Simulation summary

acetylacetone (enol) adsorbed on fluorinated MgO(111), with 13.1 bridging F per nm², coverage 1.09 per nm², intact by ωB97M-V//r2SCAN+rVV10 (remark: not checked against measurements) => adsorption energy (negative if bound) -0.52 eV
RuCp2 adsorbed on bare monoclinic WO3(001), coverage 0.92 per nm², intact by r2SCAN+rVV10 (remark: not checked against measurements; the gap nearly closes, so it's sensitive to the cell and method) => adsorption energy (negative if bound) -1.01 eV
SiH3Cl* on Si-terminated IrSi(011) (b < a < c) at a preadsorbed Ir coverage of 19.1 nm⁻², slab cell with a surface area of 1.57 nm² by optB88-vdW//rev-vdW-DF2 (remark: the same calculation in rev-vdW-DF2 missed its lab check on clean surfaces; it may split as it lands) => adsorption energy (negative if bound) -0.66 eV
Co(acac)3 adsorbed on Co/Si-terminated CoSi2(110), acac: acetylacetonate by optB88-vdW//rev-vdW-DF2 (remark: the same calculation in rev-vdW-DF2 missed its lab check) => adsorption energy (negative if bound) -2.01 eV, formation energy (against Co(s), CH4(g), H2O(g) and H2(g)) 13.31 eV
Ru(EtCp)(dmpd) adsorbed on Ru(10-15) precovered with 1.2 dmpd per nm², 1.69 nm² cell, dmpd: 2,4-dimethylpentadienyl by rev-vdW-DF2 (remark: this method missed its lab check on clean surfaces) => adsorption energy (negative if bound) -2.17 eV, change in adsorption energy from the clean surface (positive if weaker) 1.96 eV
Al(C2H5)3 on Al/Sc-terminated Al3Sc(111) with 6.9 preadsorbed Br atoms/nm², slab cell with a surface area of 1.16 nm² by r2SCAN+rVV10//rev-vdW-DF2 (remark: the same calculation in rev-vdW-DF2 missed its lab check on clean surfaces) => adsorption energy (negative if bound) -0.64 eV
TiCl4 on Al-terminated Al3Ti(110) with 5.7 preadsorbed C2H5 per nm², slab cell with a surface area of 1.4 nm² by r2SCAN+rVV10//rev-vdW-DF2 (remark: the same calculation in rev-vdW-DF2 missed its lab check on clean surfaces) => adsorption energy (negative if bound) -0.38 eV
Si3H8 adsorbed on Si-terminated tetragonal MoSi2(112) precovered with 3.6 (Cp) per nm², 1.65 nm² cell by RPBE//rev-vdW-DF2 (remark: the same calculation in rev-vdW-DF2 missed its lab check on clean surfaces; the search may have missed a lower arrangement of the layer) => adsorption energy (negative if bound) 0.36 eV
ClF3 on chlorinated monoclinic HfO2(-111) with 2.3 singly coordinated (terminal) and 6.9 bridging Cl per nm², adsorbed without dissociation, 0.76/nm² by r2SCAN+rVV10 (remark: not checked against measurements; partly dissociated, with a bond stretched by over 18%; at best metastable, as a reacted form is lower in r2SCAN+rVV10) => adsorption energy (negative if bound) -0.71 eV
SiH3CH3* on Co/Si-terminated CoSi(100) bearing 0.6 pre-adsorbed 1,4-diisopropyl-1,4-diazabutadiene (iPr-dad) molecules per nm², 1.56 nm² cell, iPr-dad: 1,4-diisopropyl-1,4-diazabutadiene by r2SCAN+rVV10//rev-vdW-DF2 (remark: the same calculation in rev-vdW-DF2 missed its lab check on clean surfaces; the energy of spin polarization is rev-vdW-DF2's; an adsorbed state may be short-lived; it may split as it lands; the slab's lower magnetic state isn't used) => adsorption energy (negative if bound) -1.45 eV
NiCp2 adsorbed on Ni/Si-terminated NiSi(111) precovered with 3.9 I per nm², slab cell with a surface area of 1.54 nm² by rev-vdW-DF2 (remark: this method missed its lab check on clean surfaces) => adsorption energy (negative if bound) -1.46 eV, change in adsorption energy from the clean surface (positive if weaker) 0.44 eV
adsorbed PH3 on clean TiC(100), adsorbed without dissociation, 0.82/nm² by RPBE (remark: the same calculation in r2SCAN+rVV10 missed its lab check; at best metastable, as a reacted form is lower in r2SCAN+rVV10) => adsorption energy (negative if bound) -0.20 eV
CoCp2 adsorbed on Si(110), with one H on each top Si atom, adsorbed without dissociation, 0.80/nm² by rev-vdW-DF2//r2SCAN+rVV10 (remark: not checked against measurements) => adsorption energy (negative if bound) -0.40 eV
HNMe2 adsorbed on fluorinated wurtzite ZnO(0001), with 5.6 bridging F per nm², coverage 0.92 per nm², intact by HSE06-D3//r2SCAN+rVV10 (remark: not checked against measurements; the slab has an unscreened polarization field; a bond of the surface opens) => adsorption energy (negative if bound) -1.70 eV
adsorbed ZrCl4 on clean InAs(110), adsorbed without dissociation, 0.64/nm² by HSE06-D3//r2SCAN+rVV10 (remark: the same calculation in r2SCAN+rVV10 missed its lab check) => adsorption energy (negative if bound) -1.60 eV
DMAS on bare Nb(110), adsorbed without dissociation, 0.81/nm² by r2SCAN+rVV10 (remark: this method missed its lab check; at best metastable, as a reacted form is lower in r2SCAN+rVV10) => adsorption energy (negative if bound) -2.86 eV
Ni(PF3)4 adsorbed on the mixed aluminum/nickel-terminated (110) face of NiAl already covered with 4.9 C2H5 species per square nanometer, slab cell with a surface area of 1.64 nm² by optB88-vdW//rev-vdW-DF2 (remark: the same calculation in rev-vdW-DF2 missed its lab check on clean surfaces) => adsorption energy (negative if bound) -0.72 eV, change in adsorption energy from the clean surface (positive if weaker) -0.08 eV
SiH4 on Si-terminated tetragonal WSi2(112) with 18.5 preadsorbed W atoms per nm², slab cell with a surface area of 1.24 nm² by r2SCAN+rVV10//rev-vdW-DF2 (remark: the same calculation in rev-vdW-DF2 missed its lab check on clean surfaces; an adsorbed state may be short-lived; it may split as it lands; the layer is metastable) => adsorption energy (negative if bound) -3.08 eV
MoO2Cl2 adsorbed on bare 4H-SiC(11-20), adsorbed without dissociation, 0.93/nm² by ωB97M-V//r2SCAN+rVV10 (remark: the same calculation in r2SCAN+rVV10 missed its lab check; partly dissociated, with a bond stretched by over 18%) => adsorption energy (negative if bound) -5.21 eV
Mo(C6H6)2 on NH-precovered Mo(321) (10.8 NH/nm²), slab cell with a surface area of 1.67 nm² by rev-vdW-DF2 (remark: this method missed its lab check on clean surfaces; an adsorbed state may be short-lived; it may split as it lands) => adsorption energy (negative if bound) -0.57 eV
GaMe3 adsorbed on InP(100)-(2×2), ending in P dimers with one H each, adsorbed without dissociation, 0.72/nm² by ωB97M-V//r2SCAN+rVV10 (remark: not checked against measurements; at best metastable, as a reacted form is lower in r2SCAN+rVV10) => adsorption energy (negative if bound) -0.96 eV
Hf(NMe2)4 adsorbed on amorphous Si3N4 with 4.3 F and 4.3 NH per nm², adsorbed without dissociation, 0.86/nm² by HSE06-D3//r2SCAN+rVV10 (remark: not checked against measurements; one small patch, and a learned potential made the glass; the surface is metastable, as it has a lower form) => adsorption energy (negative if bound) -1.50 eV
CH3CH(CH3)OH on acac-precovered Ir(111) (3.1 acac/nm²), 1.61 nm² cell, acac: acetylacetonate by optB88-vdW//rev-vdW-DF2 (remark: the same calculation in rev-vdW-DF2 missed its lab check on clean surfaces; the layer has a lower arrangement that the search missed; the search may have missed a lower arrangement of the layer) => adsorption energy (negative if bound) -0.55 eV
atomic I adsorbed on Si-terminated MnP-type RhSi(011) (axes b < a < c) precovered with 4.4 CH2CHCH2 per nm², slab cell with a surface area of 1.58 nm² by optB88-vdW//rev-vdW-DF2 (remark: the same calculation in rev-vdW-DF2 missed its lab check on clean surfaces) => adsorption energy (negative if bound) -1.99 eV, change in adsorption energy from the clean surface (positive if weaker) 0.56 eV
SiMe3Cl adsorbed on hydroxylated α-Al2O3(1-102), with 4.1 terminal OH and 4.1 bridging OH per nm², adsorbed without dissociation, 0.82/nm² by rev-vdW-DF2//r2SCAN+rVV10 (remark: not checked against measurements; at best metastable, as a reacted form is lower in r2SCAN+rVV10) => adsorption energy (negative if bound) -0.41 eV
CF2 on GaN(10-10) with every surface Ga bonded to one F and every surface N bonded to one H, adsorbed without dissociation, 1.01/nm² by RPBE-D3//r2SCAN+rVV10 (remark: not checked against measurements; at best metastable, as a reacted form is lower in r2SCAN+rVV10; a bond of the surface opens) => adsorption energy (negative if bound) -0.55 eV
Zn(C2H5)2 adsorbed on Rh(111) precovered with 1.3 hfac per nm², 1.57 nm² cell, hfac: hexafluoroacetylacetonate by r2SCAN+rVV10//rev-vdW-DF2 (remark: the same calculation in rev-vdW-DF2 missed its lab check on clean surfaces; an adsorbed state may be short-lived; it may split as it lands; the slab's lower magnetic state isn't used) => adsorption energy (negative if bound) -1.44 eV
aniline adsorbed on Ge(100)-(2×1), with one SH and one H on each dimer, and every SH on the same side of the row, adsorbed without dissociation, 0.78/nm² by ωB97M-V//r2SCAN+rVV10 (remark: not checked against measurements) => adsorption energy (negative if bound) -0.70 eV
cyclo[C(CH3)(SiCl3)CHCHCHCH] adsorbed on Sc/Si-terminated ScSi(010) (axes c < a < b) by RPBE//rev-vdW-DF2 (remark: the same calculation in rev-vdW-DF2 missed its lab check; some starts fell apart, so it may be short-lived) => adsorption energy (negative if bound) 0.17 eV, formation energy (against CH4(g), SiH4(g), HCl(g) and H2(g)) 5.54 eV
Ta(CH3)3Cl2 on Si-terminated TaSi2(10-12) with 3.9 preadsorbed N(CH3)2 per nm², slab cell with a surface area of 1.53 nm² by r2SCAN+rVV10//rev-vdW-DF2 (remark: the same calculation in rev-vdW-DF2 missed its lab check on clean surfaces) => adsorption energy (negative if bound) -0.56 eV
Al(CH3CH(CH2)CH3)2Cl adsorbed on Al/Ru-terminated RuAl(110) by r2SCAN+rVV10//rev-vdW-DF2 (remark: the same calculation in rev-vdW-DF2 missed its lab check; the slab's lower magnetic state isn't used) => adsorption energy (negative if bound) -2.96 eV, formation energy (against Al(s), CH4(g), HCl(g) and H2(g)) 1.66 eV
enol-Hacac adsorbed on clean TaC(100), adsorbed without dissociation, 0.78/nm² by rev-vdW-DF2 (remark: the same calculation in r2SCAN+rVV10 missed its lab check) => adsorption energy (negative if bound) -1.73 eV